First-principles data

At the PBEsol level, Ru3Ag [#123] shows a formation enthalpy of 0.36 eV atom⁻¹.
According to AM05, AgIn3 [P-3m1] has a formation enthalpy of 0.05 eV atom⁻¹.
At the PET-OMAD-S (machine-learned potential) level, Y3MgTl2 [#164] shows a formation enthalpy of -0.40 eV atom⁻¹.
At the PET-OMAD-S (machine-learned potential) level, InB3P4 [#215] shows a formation enthalpy of 0.02 eV atom⁻¹.
At the PBE level, AlB2-type ZrB2 shows a formation enthalpy of -1.02 eV atom⁻¹. When it is measured, the formation enthalpy is -323 kJ/mol (298 K).
At the LDA level, Au2SnIn [#156] shows a formation enthalpy of -0.05 eV atom⁻¹.
According to PET-MAD-S 1.6 (machine-learned potential), BeSnS2 [#156] has a formation enthalpy of -0.68 eV atom⁻¹.
According to LDA, AuCuSn2 [#164] has a formation enthalpy of -0.08 eV atom⁻¹.
At the PET-OMat-S (machine-learned potential) level, HfZr2C3 [P-3m1] shows a formation enthalpy of -0.95 eV atom⁻¹.
According to r2SCAN, cubic TiC has a formation enthalpy of -1.04 eV atom⁻¹. As measured, it has a formation enthalpy of -184.5 kJ/mol, or -0.9561 eV/atom (298 K).
According to optB86b-vdW, Ru3Rh [#221] has a formation enthalpy of 0.08 eV atom⁻¹.
According to revPBE, purple gold (AuAl2) has a formation enthalpy of -0.38 eV atom⁻¹. Experiment gives it a formation enthalpy of -30.2 kcal/mol (298 K).
According to PET-MAD-S 1.6 (machine-learned potential), tetragonal Cu3AsS4 has a formation enthalpy of -0.31 eV atom⁻¹. When Cu3AsS4 (enargite, Pmn21) is measured, the formation enthalpy is -179 kJ/mol, or -0.2319 eV/atom (298.15 K).
According to PBE, LuRu2Si2 [#139] has a formation enthalpy of -0.84 eV atom⁻¹.
According to PET-OMat-S (machine-learned potential), CoCuAg2 [#225] has a formation enthalpy of 0.36 eV atom⁻¹.
According to PBEsol, rutile-type RuO2 has a formation enthalpy of -1.11 eV atom⁻¹. As measured, it has a formation enthalpy of -305 kJ/mol, or -1.054 eV/atom.
At the AM05 level, NbTiCN [P3m1] shows a formation enthalpy of -0.96 eV atom⁻¹.
At the r2SCAN level, ZrWTi2Ge4 [#119] shows a formation enthalpy of -0.25 eV atom⁻¹.
According to LDA+SOC, SrPt2 [#227] (remark: doubtful: it includes the strain energy of another functional's geometry) has a formation enthalpy of -0.85 eV atom⁻¹.
According to PBEsol, InAuPdSn [#156] has a formation enthalpy of -0.37 eV atom⁻¹.
According to MS2, InGaAlP3 [Imm2] (remark: doubtful: it includes the strain energy of another functional's geometry) has a formation enthalpy of -0.45 eV atom⁻¹.
According to revPBE, SiO2 [I41/amd] has a formation enthalpy of -2.31 eV atom⁻¹. In experiments on SiO2 (α-quartz, P3121), the formation enthalpy is -911 kJ/mol (298 K).
According to MACE-MPA-0 (machine-learned potential), TiSiO4 [#216] has a formation enthalpy of -3.04 eV atom⁻¹.
According to MS2, CuBaAs [#187] has a formation enthalpy of -0.76 eV atom⁻¹.
According to PET-OMAD-S (machine-learned potential), Zn4TeSe3 [P-43m] has a formation enthalpy of -0.59 eV atom⁻¹.
At the r2SCAN level, TaRuCN [#156] shows a formation enthalpy of -0.20 eV atom⁻¹.
According to MS2, Hf3TiB8 [P6/mmm] (remark: doubtful: it includes the strain energy of another functional's geometry) has a formation enthalpy of -1.02 eV atom⁻¹.
According to PBEsol, NaTlS2 [#166] has a formation enthalpy of -0.58 eV atom⁻¹.
At the PET-OMat-S (machine-learned potential) level, CdBeSSe [#156] shows a formation enthalpy of -0.68 eV atom⁻¹.
According to r2SCAN, Cs4Cl3F [#221] (remark: doubtful: it includes the strain energy of another functional's geometry) has a formation enthalpy of -2.32 eV atom⁻¹.
According to r2SCAN, ScAg2Al [Fm-3m] has a formation enthalpy of -0.34 eV atom⁻¹.
According to LDA, MgHgZnTe3 [#156] has a formation enthalpy of -0.42 eV atom⁻¹.